* SrSnCSe (space group No. 160), P = 2 GPa: optB88-vdW average Fermi velocity 2.061 10⁵ m/s
* ordered Ti<sub>0.5</sub>Hf<sub>0.5</sub>Ge (space group No. 65), P = 5 GPa: GGA-PBE (remark: doubtful) average Fermi velocity 3.904 10⁵ m/s